DFT results

- tetragonal Sc5Pt4Zn intermetallic (space group P4/mmm), (1 1 0) slab, d_slab = 9.4 Å: optB88-vdW calculated band gap 0.00 eV